Computed values

Calculations on the Be₂MgP₂ (112̄0) surface (P3̄m1) (10.9-Å-thick slab) with DFT-PBEsol yield an E_vac − E_CBM of 3.8 eV.
With OFR2, we obtain for Au₃KLiNaP₂ (R3m) a formation enthalpy of -0.4 eV per atom.